Compound	Space group	Theory	Remark	Magnetic moment [μB/atom]
Ag2InGaTe2Se2	C2	HSE06+D3	-	0.0
La5Si2Bi2	Cmce	r2SCAN+rVV10	-	0.2
Ca8La8CuCo7Nb8O48	P1	r2SCAN+U	-	0.0
Hf2Zr2N3	R-3m	DFT (r2SCAN)	-	0.0
InWO4	Cmmm	hybrid DFT (HSE06)	the magnetic order is undecided	0.2
Ta2Rh5Ge	Pbam	DFT (r2SCAN)	-	0.0
1T-HfSe2	P-3m1	r2SCAN+D4	-	0.0
Rb3BiSe3	P213	r2SCANh	-	0.0
EuGaGe	P63/mmc	DFT (r2SCAN)	-	0.0
Sr8Y3Cu8Nb4O29(BO3)	P1	r2SCAN+U	-	0.0
sulvanite-type Cu3NbS4	-	B3LYP	-	0.0
SrCu3As2	C2/m	r2SCAN+rVV10	-	0.0
CeAsS	Pnma	r2SCAN+rVV10	the magnetic order is undecided	0.3
ZnRhB4C16N16	C2/m	r2SCAN+rVV10	the magnetic order is undecided	0.0
Cd5ZnO6	P31m	DFT (r2SCAN)	-	0.0
Rh3PtH	Pm-3m	DFT (r2SCAN)	the magnetic order is undecided	0.0